Computed values

magnesium zinc oxide (Mg3ZnO4) (No. 47) was studied in HSE06@PBE, where its calculated E_g equals 4.91 eV. C4H10N2O4 (No. 56) (biaxial ε_∥ = +1%, (010) plane) was studied in HISS (remark: doubtful), where its reciprocal of the direction-averaged inverse hole effective mass equals 2.924 m_e.